Relaxed structures from a DFT study of C on B's site next to a vacancy of B in BN (F-43m)

They can include metastable forms, forms that only their symmetry keeps from distorting, and reference structures, such as a clean host or a free molecule. Many lattices were held, and may come from another functional. Learned potentials proposed many of the starting structures, and made any amorphous part.

A supercell with the defect (46 B, 1 C and 48 N atoms, charge -2), relaxed in r2SCAN:
95
Lattice="7.2196 -3.6098 3.6098 7.2196 -1.8049 -5.4147 0 9.0245 -1.8049" pbc="T T T"
N 6.322 6.322 -6.318
B 7.23 1.814 -5.423
B 9.03 3.615 -5.418
B 7.261 5.446 -5.378
B 5.45 7.254 -5.409
N 8.197 6.243 -4.586
N 8.08 -0.876 -4.481
N 6.338 0.906 -4.516
N 9.923 0.895 -4.505
N 8.123 2.705 -4.513
N 11.733 2.693 -4.503
N 6.326 4.514 -4.507
N 9.938 4.49 -4.514
N 4.535 6.343 -4.515
B 8.995 -1.847 -3.555
C 7.172 -0.024 -3.585
B 10.826 -0.014 -3.596
B 5.399 1.816 -3.597
B 9.014 1.798 -3.617
B 12.641 1.802 -3.599
B 3.604 3.614 -3.597
B 7.216 3.628 -3.607
B 10.819 3.608 -3.618
B 14.417 3.605 -3.604
B 8.986 5.448 -3.641
B 5.455 5.454 -3.573
B 3.629 7.228 -3.618
N 6.289 -0.785 -2.826
N 11.737 -2.708 -2.707
N 9.929 -0.91 -2.7
N 13.542 -0.906 -2.704
N 4.493 0.922 -2.709
N 8.079 0.871 -2.734
N 11.738 0.901 -2.702
N 2.719 2.709 -2.685
N 6.311 2.707 -2.704
N 9.916 2.697 -2.706
N 4.496 4.494 -2.701
N 8.114 4.513 -2.711
N 11.712 4.514 -2.728
N 2.718 6.323 -2.713
N 6.247 6.244 -2.633
B 12.618 -3.622 -1.815
B 10.818 -1.809 -1.801
B 8.995 -0.055 -1.762
B 5.45 -0.005 -1.84
B 12.645 0.01 -1.793
B 3.599 1.814 -1.802
B 7.197 1.799 -1.8
B 10.843 1.818 -1.791
B 1.811 3.613 -1.81
B 5.405 3.614 -1.795
B 9.01 3.621 -1.814
B 3.616 5.412 -1.802
B 7.182 5.45 -1.839
B 1.814 7.218 -1.803
N 9.921 -2.7 -0.91
N 4.535 -0.9 -0.928
N 11.738 -0.903 -0.902
N 2.696 0.901 -0.893
N 6.323 0.903 -0.907
N 9.947 0.926 -0.907
N 0.904 2.708 -0.9
N 4.513 2.698 -0.888
N 8.122 2.701 -0.908
N 2.711 4.504 -0.895
N 6.312 4.487 -0.877
N 9.921 4.518 -0.908
N 0.911 6.301 -0.919
N 4.496 6.311 -0.884
N 8.197 -0.829 -0.829
B 10.811 -3.595 -0.014
B 5.454 -1.841 -0.038
B 8.986 -1.773 -0.033
B 3.624 -0.013 -0.013
B 7.261 -0.036 -0.031
B 1.794 1.812 0.007
B 5.422 1.794 0.002
B 9.033 1.803 0.002
B 3.612 3.605 0.005
B 7.208 3.605 0.005
B 5.405 5.405 -0.004
B 3.604 7.207 -0.003
N 8.114 -2.704 0.902
N 2.727 -0.898 0.878
N 6.326 -0.908 0.901
N 4.518 0.897 0.903
N 8.131 0.919 0.918
N 6.323 2.697 0.912
N 8.122 4.517 0.909
B 9.01 -3.601 1.794
B 7.216 -1.807 1.787
B 5.425 -0.012 1.795
B 7.239 1.803 1.807
N 6.311 -2.711 2.707

A supercell with the defect (46 B, 1 C and 48 N atoms, charge -2), relaxed in HSE06:
95
Lattice="7.2196 -3.6098 3.6098 7.2196 -1.8049 -5.4147 0 9.0245 -1.8049" pbc="T T T"
N 6.322 6.322 -6.318
B 7.231 1.814 -5.424
B 9.03 3.616 -5.418
B 7.26 5.444 -5.381
B 5.449 7.256 -5.411
N 8.2 6.24 -4.589
N 8.078 -0.872 -4.479
N 6.342 0.902 -4.513
N 9.924 0.896 -4.506
N 8.123 2.706 -4.514
N 11.733 2.693 -4.504
N 6.325 4.514 -4.507
N 9.938 4.49 -4.513
N 4.535 6.342 -4.515
B 8.997 -1.846 -3.558
C 7.173 -0.018 -3.592
B 10.827 -0.013 -3.596
B 5.4 1.815 -3.597
B 9.014 1.798 -3.617
B 12.642 1.803 -3.599
B 3.603 3.612 -3.598
B 7.216 3.628 -3.607
B 10.819 3.607 -3.619
B 14.418 3.606 -3.604
B 8.989 5.445 -3.641
B 5.451 5.45 -3.573
B 3.629 7.228 -3.618
N 6.286 -0.78 -2.831
N 11.738 -2.708 -2.706
N 9.929 -0.909 -2.701
N 13.542 -0.906 -2.704
N 4.493 0.922 -2.708
N 8.077 0.869 -2.738
N 11.738 0.901 -2.702
N 2.718 2.708 -2.685
N 6.312 2.708 -2.704
N 9.916 2.697 -2.707
N 4.495 4.494 -2.703
N 8.115 4.512 -2.71
N 11.712 4.513 -2.728
N 2.718 6.323 -2.713
N 6.244 6.24 -2.629
B 12.619 -3.623 -1.814
B 10.819 -1.809 -1.801
B 8.997 -0.052 -1.763
B 5.449 -0.004 -1.841
B 12.645 0.009 -1.793
B 3.599 1.814 -1.801
B 7.198 1.799 -1.801
B 10.844 1.818 -1.792
B 1.811 3.614 -1.81
B 5.406 3.614 -1.795
B 9.011 3.62 -1.813
B 3.615 5.412 -1.802
B 7.182 5.446 -1.835
B 1.814 7.218 -1.803
N 9.921 -2.701 -0.909
N 4.535 -0.9 -0.928
N 11.738 -0.904 -0.902
N 2.696 0.901 -0.893
N 6.323 0.903 -0.907
N 9.947 0.926 -0.908
N 0.904 2.708 -0.901
N 4.513 2.698 -0.888
N 8.122 2.7 -0.908
N 2.711 4.505 -0.895
N 6.313 4.487 -0.877
N 9.921 4.517 -0.908
N 0.91 6.301 -0.919
N 4.495 6.312 -0.884
N 8.2 -0.826 -0.826
B 10.811 -3.596 -0.014
B 5.451 -1.841 -0.035
B 8.989 -1.773 -0.03
B 3.625 -0.013 -0.014
B 7.26 -0.033 -0.029
B 1.795 1.813 0.007
B 5.422 1.794 0.002
B 9.033 1.803 0.001
B 3.612 3.605 0.005
B 7.21 3.604 0.006
B 5.406 5.405 -0.004
B 3.603 7.208 -0.002
N 8.114 -2.704 0.903
N 2.727 -0.897 0.879
N 6.325 -0.907 0.901
N 4.519 0.897 0.903
N 8.13 0.919 0.918
N 6.323 2.697 0.912
N 8.122 4.518 0.909
B 9.011 -3.601 1.795
B 7.216 -1.807 1.787
B 5.425 -0.012 1.796
B 7.238 1.803 1.807
N 6.312 -2.711 2.707

A supercell with the defect (46 B, 1 C and 48 N atoms, charge -2), relaxed in PBEsol:
95
Lattice="7.2196 -3.6098 3.6098 7.2196 -1.8049 -5.4147 0 9.0245 -1.8049" pbc="T T T"
N 6.322 6.321 -6.317
B 7.229 1.814 -5.424
B 9.029 3.616 -5.418
B 7.258 5.445 -5.379
B 5.45 7.253 -5.409
N 8.194 6.246 -4.583
N 8.08 -0.875 -4.48
N 6.34 0.905 -4.515
N 9.924 0.896 -4.506
N 8.123 2.706 -4.513
N 11.733 2.693 -4.504
N 6.325 4.514 -4.507
N 9.937 4.491 -4.512
N 4.535 6.342 -4.515
B 8.996 -1.844 -3.558
C 7.174 -0.025 -3.585
B 10.826 -0.013 -3.596
B 5.401 1.814 -3.598
B 9.013 1.798 -3.617
B 12.641 1.803 -3.599
B 3.602 3.611 -3.599
B 7.216 3.628 -3.607
B 10.819 3.607 -3.618
B 14.418 3.606 -3.604
B 8.987 5.446 -3.639
B 5.452 5.451 -3.575
B 3.628 7.228 -3.618
N 6.292 -0.785 -2.825
N 11.737 -2.707 -2.706
N 9.929 -0.909 -2.701
N 13.541 -0.905 -2.704
N 4.494 0.92 -2.708
N 8.079 0.87 -2.736
N 11.738 0.901 -2.702
N 2.717 2.707 -2.686
N 6.312 2.708 -2.705
N 9.916 2.697 -2.706
N 4.496 4.494 -2.704
N 8.115 4.513 -2.71
N 11.713 4.513 -2.726
N 2.718 6.323 -2.713
N 6.249 6.246 -2.635
B 12.62 -3.621 -1.814
B 10.818 -1.809 -1.801
B 8.996 -0.052 -1.765
B 5.449 -0.005 -1.839
B 12.644 0.009 -1.793
B 3.599 1.814 -1.801
B 7.199 1.799 -1.801
B 10.844 1.818 -1.792
B 1.81 3.613 -1.811
B 5.406 3.614 -1.796
B 9.011 3.62 -1.813
B 3.615 5.413 -1.803
B 7.184 5.448 -1.836
B 1.813 7.218 -1.802
N 9.921 -2.701 -0.909
N 4.535 -0.899 -0.928
N 11.737 -0.904 -0.903
N 2.696 0.901 -0.893
N 6.322 0.903 -0.907
N 9.946 0.925 -0.909
N 0.904 2.708 -0.901
N 4.513 2.698 -0.889
N 8.122 2.7 -0.908
N 2.711 4.505 -0.896
N 6.313 4.488 -0.878
N 9.922 4.517 -0.907
N 0.909 6.302 -0.918
N 4.496 6.313 -0.885
N 8.194 -0.832 -0.832
B 10.812 -3.596 -0.013
B 5.452 -1.839 -0.036
B 8.988 -1.775 -0.032
B 3.625 -0.012 -0.014
B 7.258 -0.035 -0.03
B 1.794 1.812 0.007
B 5.422 1.795 0.002
B 9.033 1.803 0.001
B 3.612 3.606 0.004
B 7.21 3.605 0.006
B 5.406 5.406 -0.004
B 3.602 7.209 -0.001
N 8.114 -2.705 0.902
N 2.727 -0.896 0.879
N 6.325 -0.907 0.901
N 4.518 0.897 0.903
N 8.129 0.918 0.917
N 6.323 2.698 0.912
N 8.122 4.517 0.909
B 9.011 -3.601 1.795
B 7.216 -1.807 1.788
B 5.424 -0.011 1.796
B 7.237 1.803 1.807
N 6.312 -2.71 2.707

A supercell with the defect (46 B, 1 C and 48 N atoms, charge -2), relaxed in RPBE:
95
Lattice="7.2196 -3.6098 3.6098 7.2196 -1.8049 -5.4147 0 9.0245 -1.8049" pbc="T T T"
N 6.322 6.321 -6.317
B 7.229 1.814 -5.424
B 9.029 3.616 -5.418
B 7.259 5.446 -5.379
B 5.449 7.253 -5.409
N 8.191 6.249 -4.58
N 8.082 -0.877 -4.481
N 6.337 0.906 -4.516
N 9.924 0.896 -4.506
N 8.123 2.706 -4.513
N 11.733 2.694 -4.504
N 6.325 4.514 -4.507
N 9.937 4.492 -4.513
N 4.535 6.341 -4.515
B 8.996 -1.845 -3.557
C 7.174 -0.026 -3.583
B 10.826 -0.013 -3.596
B 5.4 1.814 -3.598
B 9.014 1.799 -3.617
B 12.641 1.803 -3.599
B 3.603 3.612 -3.599
B 7.216 3.628 -3.607
B 10.819 3.607 -3.618
B 14.418 3.605 -3.604
B 8.986 5.447 -3.64
B 5.453 5.452 -3.574
B 3.628 7.228 -3.618
N 6.293 -0.791 -2.82
N 11.737 -2.707 -2.707
N 9.928 -0.909 -2.701
N 13.541 -0.905 -2.704
N 4.494 0.92 -2.708
N 8.081 0.871 -2.733
N 11.738 0.901 -2.702
N 2.717 2.707 -2.687
N 6.312 2.708 -2.705
N 9.916 2.697 -2.706
N 4.497 4.495 -2.704
N 8.115 4.513 -2.71
N 11.713 4.513 -2.726
N 2.718 6.323 -2.713
N 6.252 6.25 -2.639
B 12.62 -3.621 -1.814
B 10.818 -1.809 -1.801
B 8.996 -0.053 -1.764
B 5.449 -0.006 -1.838
B 12.644 0.01 -1.793
B 3.599 1.813 -1.802
B 7.199 1.799 -1.8
B 10.844 1.818 -1.792
B 1.81 3.613 -1.811
B 5.406 3.615 -1.796
B 9.011 3.62 -1.813
B 3.616 5.413 -1.803
B 7.183 5.449 -1.838
B 1.813 7.218 -1.802
N 9.921 -2.701 -0.909
N 4.535 -0.9 -0.927
N 11.737 -0.903 -0.903
N 2.697 0.901 -0.893
N 6.322 0.902 -0.907
N 9.946 0.925 -0.908
N 0.904 2.708 -0.901
N 4.513 2.698 -0.889
N 8.122 2.7 -0.908
N 2.711 4.505 -0.896
N 6.313 4.488 -0.879
N 9.921 4.517 -0.907
N 0.909 6.302 -0.918
N 4.496 6.313 -0.885
N 8.19 -0.835 -0.836
B 10.812 -3.596 -0.013
B 5.453 -1.84 -0.037
B 8.987 -1.775 -0.033
B 3.624 -0.012 -0.013
B 7.258 -0.036 -0.031
B 1.795 1.812 0.007
B 5.422 1.795 0.002
B 9.033 1.802 0.001
B 3.612 3.606 0.005
B 7.21 3.605 0.005
B 5.406 5.406 -0.005
B 3.603 7.209 -0.002
N 8.115 -2.705 0.902
N 2.726 -0.897 0.88
N 6.325 -0.907 0.901
N 4.518 0.897 0.903
N 8.129 0.917 0.917
N 6.323 2.698 0.912
N 8.122 4.517 0.909
B 9.011 -3.601 1.795
B 7.216 -1.807 1.788
B 5.425 -0.011 1.796
B 7.237 1.803 1.807
N 6.312 -2.71 2.707
